DFT results

When the H-H pair (H_i–H_i) in ordered Hf0.5Zr0.5O2 in Pc, No. 7 (polar orthorhombic polymorph, Hf/Zr ordered in alternate (001) layers, net charge -2, local symmetry C1) is calculated with DFT (r2SCAN), the shortest H–Zr bond length at the defect (96-site supercell, single k-point) is 1.905 angstrom, the H–Zr bond distance (2nd shortest at the defect center) in a 96-site supercell with single-k-point sampling is 1.947 angstrom and the total spin magnetic moment is 0 μB.